Computed values

shorted capacitor of (0001)-oriented wurtzite-type GaN with (001)-oriented, SrO-terminated SrVO₃ electrodes, 8 cation layers in the film, cubic perovskite-type SrVO₃ strained to the film's in-plane lattice, sharp-interface monodomain model by r²SCAN+rVV10 (remark: not checked against measurements; an electrode reconstructed; carriers spilled into the film in r2SCAN+rVV10, so barriers and fields reflect a pinned band edge, not the interface) → out-of-plane polarization in the film's middle as a share of the bulk's 94 %
tetragonal (P4mm) PbTiO₃(001) sandwiched between short-circuited Rh(001) electrodes, 16 cation planes thick, ending in TiO₂ below and PbO above, fcc Rh strained to fit the film, abrupt single-domain model, polarized toward the top interface by r²SCAN+rVV10 (remark: not checked against measurements) → out-of-plane polarization in the film's middle as a share of the bulk's 100 %
ferroelectric Pca2_1 Hf₀.₅Zr₀.₅O₂(001) film sandwiched between Ta-terminated TaN(111) electrodes under short-circuit conditions, 8 cation planes thick, ordered alloy, rock-salt TaN strained to fit the film, abrupt single-domain model, polarization counted from cubic fluorite, with 1 O added for each outermost cation at its top interface, polarized toward the top interface by r²SCAN+rVV10 (remark: not checked against measurements; an electrode reconstructed) → out-of-plane polarization in the film's middle as a share of the bulk's 92 %
a shorted capacitor of wurtzite Zn0.67Mg0.33O (0001) between N-ended ZrN(111) electrodes, 8 cation planes thick, ordered alloy with zigzag chains of the rarer cation, rock-salt ZrN strained to fit the film, abrupt single-domain model by r²SCAN+rVV10 (remark: not checked against measurements; an electrode reconstructed; a band edge is near the Fermi level in r2SCAN+rVV10, so carriers may spill into the film) → out-of-plane polarization in the film's middle as a share of the bulk's 98 %